Calculated properties

## adsorbate-free Mo (110) facet, surface Mo atom (bonded to 10 Mo, and to C and Al of the adsorbate; 0.2 Å above the adsorbate-free surface's top heavy atom) beside the adsorbed product of the step AlHMe2 → AlMe2* + H*, adsorbed at an areal density of 0.89/nm²
r2SCAN+rVV10 results
remark: the product may have lower forms
d_min(Mo–Mo): 2.75 Å
length of the longest molybdenum–molybdenum bond: 3.21 Å
d(Mo–C_ads): 2.40 Å
d(Mo–Al_ads): 2.72 Å